We ran r2SCAN meta-GGA on Ga_{Sn} in Zr₃SnO₈ (P4̄3m) (on 1 of 4 sublattice sites) and found that its theoretical width of the largest electronic gap close to E_F is 4.498 eV and its theoretical HOMO-LUMO gap is 0.000 eV.